First-principles data

compound, space group, functional, result
orthorhombic W2CuAl, "Pmmm, No. 47", PBEsol, calculated band gap 0.0 eV
monoclinic Ba2CaWO6, "C2/m, No. 12", PBEsol, static dielectric constant 28